HSE06 at r2SCAN's lattice gives a C_Si-Ge_Si pair in alpha-quartz silicon dioxide (P3221) (charge +1, C1 symmetry, local vibrational mode: the 2nd highest of 2) (remark: its lab check passed, but had no case like this) an ω_harm of 1533 cm^-1.

rev-vdW-DF2 gives the band of the O-H stretch of hydrogen-bonded OH bonded to two Sr and Ti (4 modes per cell) on hydroxylated tetragonal SrTiO3(001), SrO-ended, with 3.3 OH that bridge two Sr and 3.3 lattice OH per nm² (1.2 nm² cell) (remark: such values missed their lab check in r2SCAN+rVV10; the real surface's full reconstruction is left out) a mean harmonic wavenumber weighted by IR intensity of 2685 cm^-1.

ωB97X-D3(BJ) predicts that gaseous NCl2 (name: nitrogen dichloride) has a harmonic frequency ω_1 (of 3 modes, lowest first) of 340 cm^-1, a harmonic frequency ω_2 (of 3 modes, lowest first) of 724 cm^-1 and a harmonic frequency ω_3 (of 3 modes, lowest first) of 763 cm^-1.

RPBE at r2SCAN's lattice predicts that interstitial C in monoclinic HfO2 (P21/c) (charge +4, C1 symmetry, local vibrational mode: the highest of 4) (remark: its lab check passed, but had no case like this; the structure may be metastable in r2SCAN) has an ω_harm of 1064 cm^-1.

r2SCAN+rVV10 predicts that the band of the bend of OH bonded to Hf and Zr (the highest in wavenumber of 3 such; one mode per cell) at the reacting site after the step O-H* + HfCl4 → O-HfCl3* + HCl on hydroxylated (-111) surface of monoclinic ZrO2 with 4.5 bridging OH groups per nm² (1.3 nm² supercell) (remark: such values missed their lab check in r2SCAN+rVV10; the product may have lower forms) has a harmonic vibrational wavenumber ν̃ of 769 cm^-1.

r2SCAN+rVV10 predicts that a gain peak (mostly the rock of CH3 bonded to N; the lower in wavenumber of 2 such) in the infrared difference spectrum (after less before, reacting groups only, field normal to the surface, 20 cm-1 line width) of the step Si-H* + Hf(NEtMe)4 → Si-Hf(NEtMe)3* + HNEtMe on Si(111):H with one H on every atop site (1.2 nm² supercell) (remark: the product may have lower forms) has a harmonic vibrational wavenumber ν̃ of 1118 cm^-1.

PBEsol predicts that a Si_Ge-H_i pair in diamond-cubic germanium (Fd-3m) (at the measured lattice, charge +1, C3v symmetry, local vibrational mode: the 2nd highest of 4, 2-fold degenerate) has a harmonic wavenumber for a supercell of 64 lattice sites with single-k-point sampling of 399 cm^-1.

ωB97X-D3(BJ) gives gaseous RuF2Cl (name: chlorodifluororuthenium) a harmonic frequency ω_1 (of 6 modes, lowest first) of 135 cm^-1, a harmonic frequency ω_2 (of 6 modes, lowest first) of 144 cm^-1, a harmonic frequency ω_3 (of 6 modes, lowest first) of 200 cm^-1, a harmonic frequency ω_4 (of 6 modes, lowest first) of 423 cm^-1, a harmonic frequency ω_5 (of 6 modes, lowest first) of 662 cm^-1 and a harmonic frequency ω_6 (of 6 modes, lowest first) of 697 cm^-1.

rev-vdW-DF2 gives the band of the antisymmetric deformation of SiH3 bonded to Si (2 modes per cell) at the reacting site after the step SiH4(g) → SiH3* + H* (at the two atoms of one dimer (bare Si and bare Si)) on clean Si0.75Ge0.25(001)-2×1 (2.4 nm² cell) (remark: the product may have lower forms) a mean harmonic wavenumber weighted by IR intensity of 902 cm^-1.

r2SCAN+rVV10 predicts that the band of the bend of NH bonded to two Si (the higher in wavenumber of 2 such; one mode per cell) at the reacting site before the step N-H* + Hf(NEtMe)4 → N-Hf(NEtMe)3* + HNEtMe on (0001) face of beta-Si3N4 carrying 6.0 NH2 sites and 6.0 NH sites per nm² (1.5 nm² supercell) (remark: such values missed their lab check in r2SCAN+rVV10) has a harmonic vibrational wavenumber ν̃ of 1221 cm^-1 and a harmonic frequency with H replaced by D of 1052 cm^-1.

r2SCAN+rVV10 gives the band of the antisymmetric C-H stretch of CH3 bonded to Si (6 modes per cell) at the reacting site after the step O-H* + SiMe3Cl → O-SiMe3* + HCl on hydroxylated alpha-Al2O3 (0001) carrying 15.3 × 10¹⁴ bridging OH/cm² (1.4 nm² supercell) (remark: such values missed their lab check in r2SCAN+rVV10; the product may have lower forms) a mean harmonic wavenumber weighted by IR intensity of 3084 cm^-1, a Morse-corrected vibrational frequency of 2956 cm^-1 and a harmonic frequency with H replaced by D of 2281 cm^-1.

RPBE at r2SCAN's lattice gives a H_i-N_i pair in wurtzite gallium(III) nitride (P63mc) (charge +1, C1 symmetry, local vibrational mode: the 3rd highest of 7, mainly a stretch of N-N) an ω_harm of 1257 cm^-1.

r2SCAN gives a N_O-H_i pair in sinoite (disilicon dinitride oxide) (charge 0, Cs symmetry, local vibrational mode: the highest of 2, mainly a stretch of N-H) an ω_harm of 3513 cm^-1, an ω_harm (defect H → D) of 2566 cm^-1 and a harmonic LVM frequency (defect nitrogen as ¹⁵N instead of ¹⁴N) of 3506 cm^-1.

HSE06 at r2SCAN's lattice gives a Ga_In-H_i pair in c-indium sesquioxide (charge +1, C1 symmetry, local vibrational mode: the 2nd highest of 4, a bend or wag of H across its bond to O) an ω_harm of 1024 cm^-1.

PBEsol at r2SCAN's lattice gives C on O's site next to C on O's site in β-Ga2O3 (C2/m) (charge +2, at a 3-fold site of O, C1 symmetry, local vibrational mode: the only one, mainly a stretch of C-C) (remark: its lab check passed, but had no case like this) an ω_harm of 1873 cm^-1.

rev-vdW-DF2 predicts that the band of the S-H stretch of SH bonded to Zn (the lower in wavenumber of 2 such; one mode per cell) on zinc-blende ZnS(110), with one H2S for each top Zn, a third of them split into SH and H (1.2 nm² cell) has a harmonic vibrational wavenumber ν̃ of 2462 cm^-1.

r2SCAN gives Si_i in 4H-silicon carbide (4H polytype, charge 0, Cs symmetry, local vibrational mode: the 3rd highest of 4 found about its light atoms, mostly of atoms other than the defect's Si, in a phonon gap) (remark: its lab check passed, but had no case like this; further local modes may be missing) an ω_harm of 690 cm^-1 and an ω_harm (defect ²⁸Si → ³⁰Si) of 688 cm^-1.

rev-vdW-DF2 gives the band of the bend of NH bonded to C and two Cu (the 3rd highest in wavenumber of 4 such; one mode per cell) at the reacting site after the step aniline → NHPh* + H* (aniline dissociates at a bond to H) on bare (111)-oriented Cu (0.9 nm² supercell) (remark: such values missed their lab check in r2SCAN+rVV10; the product may have lower forms) a harmonic vibrational wavenumber ν̃ of 517 cm^-1.

rev-vdW-DF2 gives the band of the wag of NH2 bonded to Al (one mode per cell) at the reacting site after the step N-H* + Hf(NMe2)4 → N-Hf(NMe2)3* + HNMe2 on AlN(10-10) with all Al on-top sites singly occupied by NH2 and all N on-top sites by H (0.9 nm² supercell) (remark: the product may have lower forms; less sure, as it couples to atoms that were held) a harmonic vibrational wavenumber ν̃ of 657 cm^-1.